ScLuCF2 (space group C2/m, #12) was studied in RS-DDH, where its calculated bandgap energy equals 1.94 eV.

Within HISS, Ag4BaSb2(1 0 0) surface (space group P42/mnm, #136) (12.7 Å thick film) is found to have a calculated bandgap energy of 0.00 eV.